First-principles data

With DFT-r2SCAN, we obtain for ScCuSi (space group P-62m, No. 189) (geometry optimized at the r²SCAN level) a Sharvin conductance per unit area through the (0001) plane of 0.227 ×10¹⁵ S/m², a Sharvin conductance per unit area through the (10-10) plane of 0.136 ×10¹⁵ S/m², a Sharvin conductance per unit area through the (11-20) plane of 0.132 ×10¹⁵ S/m² and a Sharvin conductance per unit area through the (10-11) plane of 0.204 ×10¹⁵ S/m².
With ωB97M-V//ωB97X-D3(BJ), we obtain for gaseous InMe(OEt)⁺ (cation of: ethoxo(methyl)indium) a multiplicity of the electronic ground state of 1.
Calculations on a suspended (110)-oriented film, 2.32 nm in thickness, of iridium (Ir) (space group Fm-3m, No. 225) (17-atomic-layer-thick film) with DFT-r2SCAN yield an optimized spacing between layers 1 and 2, counted from the top surface of 1.172 Å, an optimized spacing between layers 2 and 3, counted from the top surface of 1.435 Å and an optimized spacing between layers 3 and 4, counted from the top surface of 1.357 Å.
Calculations on the reaction SiCl2(g) → SiCl2* (addition to dangling bonds; one Si atom bonds to the bare site) at a bare C atom at a step's edge on otherwise H-covered 4H-SiC(0001) with bilayer steps (a neighbouring C bears H, 2.62 nm² cell) with ωB97M-V//r2SCAN+rVV10 (remark: not checked against measurements) yield an adsorption energy of the reactant before it reacts (negative values mean binding) of -0.36 eV and an E_rxn (product vs. separated reactants) of -1.62 eV.
With transition-state theory on r2SCAN+rVV10 (no better than guessing on published processes), we obtain for the initial uptake of bis(cyclopentadienyl)dimethylhafnium after the inhibitor trimethoxy(propyl)silane (100 Pa; a full layer wherever it stays) on bare Cu(111) versus amorphous SiO2 with 4.1 OH per nm² (precursor at 10 Pa) (remark: this method missed its lab check on sticking probabilities; first steps on ideal surfaces, not a film's selectivity; one patch of a glass that a learned potential made; the limits are for a further step that takes 1 s or no time; the slab has a lower form; this approach missed its lab check on selectivity; uptake on Cu(111) may be too high) a log10 uptake-rate ratio, Cu(111) over SiO₂, at 150 °C (lower bound) of -7.4, a log10 uptake-rate ratio, Cu(111) over SiO₂, at 250 °C (lower bound) of -8.4, a log10 uptake-rate ratio, Cu(111) over SiO₂, at 350 °C (lower bound) of -7.6, an orders of magnitude by which uptake on Cu(111) is faster than on SiO₂ at 150 °C, upper limit of -2.7, an orders of magnitude by which uptake on Cu(111) is faster than on SiO₂ at 250 °C, upper limit of -3.2 and an orders of magnitude by which uptake on Cu(111) is faster than on SiO₂ at 350 °C, upper limit of -3.3.
Calculations on tetragonal (P42/nmc) Hf0.5Zr0.5O2 with Dy on 12.5% of the cation sites and compensating vacancies on 3.12% of the O sites (stress-free, one quasi-random Hf14Zr14Dy4O62 cell) with r2SCAN+rVV10 (remark: the tetragonal cell is distorted, and is tetragonal only on average; nearer to cubic than to tetragonal) yield an effective coordination number (ECN) of Dy of 7.5, a mean bond distance of Dy to its bonded neighbours of 2.328 Å, an effective coordination number (ECN) of Hf of 6.7, a mean bond distance of Hf to its bonded neighbours of 2.133 Å, an effective coordination number (ECN) of Zr of 7.0 and a mean bond distance of Zr to its bonded neighbours of 2.168 Å.
With r2SCAN with semicore states, we obtain for an In atom (bonded to 5 O at 2.08 to 2.20 Å) in amorphous indium gallium zinc oxide with an atomic ratio of In:Ga:Zn = 2:1:2 (no defects, quench #3) (remark: such values missed their lab check, which had only other elements; a learned potential made the glass) a quadrupole coupling constant C_Q of ¹¹⁵In of -171 MHz.
Calculations on an O atom (bonded to 1 In and 2 Ga; 2.78 Å from the defect) at an O vacancy (charge +2; the missing O was bonded to 2 Ga and 1 Zn; nearest metals Zn at 2.2 Å, Ga at 2.3 Å, Ga at 2.3 Å, Ga at 3.0 Å and Ga at 3.2 Å) in amorphous indium gallium zinc oxide with an atomic ratio of In:Ga:Zn = 1:2:1 with DFT-r2SCAN (remark: such values missed their lab check; a learned potential made the glass) yield a ¹⁷O NMR quadrupolar coupling parameter C_Q of 3.67 MHz and an electric field gradient asymmetry parameter of 0.56.